First-principles data

r2SCAN on HSE06 geometries gives chlorine replacing carbon in zinc blende SiC (3C polytype, charge +2, spin 1/2, about Td symmetry, nucleus: C with 4 Si at 1.86 to 1.89 Å, 4.49 Å from the atom with the most spin, mean of 12 alike) (remark: the cell is far too small for this state; in a test radical the isotropic part was over 25% off the all-electron value) an A_iso(¹³C) of 15.9 MHz and a ¹³C anisotropic hyperfine parameter b (A∥ = a + 2b) of 0.05 MHz.